First-principles data

| Formula | Space group | Theory | Volume [Å³ per atom] |
|---|---|---|---|
| Cs2AgPdCl5 | P4/mmm | r2SCAN | 30.0 |